r2SCAN run on TiPd5Zn4 (P4/mmm) finished: Ti 3d partial density of states at the Fermi level per eV per Ti atom = 1.32, Pd 4d partial density of states at the Fermi level per eV per Pd atom = 0.16, Zn 3d partial density of states at the Fermi level per eV per Zn atom = 0.007
r2SCAN run on CoNi2Pt9 (P4/mmm) finished: E_f = -0.10 eV per atom
r2SCAN+rVV10 run on Si2TeSe3 (Cm) finished: valence-band separation Ev1 − Ev2 = 0.62 eV
r2SCAN run on K3ScPu2O9 (P-3m1) finished: E_above_hull = 58 meV atom⁻¹, cohesive energy (E_coh) = 5.28 eV per atom, ρ_calc = 6.09 g cm⁻³, energy of formation including the spin-orbit interaction = -2.775 eV per atom
r2SCAN run on Ti2Cr3Si (R-3m) finished: average Bader charge of Ti = 1.22 e, average Bader charge of Cr = -0.39 e, average Bader charge of Si = -1.28 e
r2SCAN run on ScZr2Bi (Cmcm) finished: Sc 3d partial density of states at the Fermi level per eV per Sc atom = 1.59, Zr 4d partial density of states at the Fermi level per eV per Zr atom = 0.82, Bi 6s partial density of states at the Fermi level per eV per Bi atom = 0.010, Bi 6p partial density of states at the Fermi level per eV per Bi atom = 0.094
r2SCAN+rVV10 run on TlHg5Br11 (C2/m) finished: volume per atom = 31.1 A^3/atom
r2SCAN run on K4Eu2UGe4O16 (P-1) finished: elastic constant C11 = 124 GPa, elastic constant C12 = 50.5 GPa, elastic constant C13 = 36.2 GPa, elastic constant C22 = 123 GPa, elastic constant C23 = 39.5 GPa, elastic constant C33 = 108 GPa